Task: estimate the HSE06 hybrid DFT result for a regular Si-Si bond with added 2 H near the interface of SiO2 on Si0.75Ge0.25(001) strained to Si (1.6 Å into the Si0.75Ge0.25 from interface 1) (remark: one site in one model; one charge is only metastable; the defect moves or rebonds away from this site; includes a wider rearrangement of the stack; its depth differs with its charge; this method missed its lab check).
Answer: defect transition level (+1/0) above E_V of Si₀.₇₅Ge₀.₂₅ -0.67 eV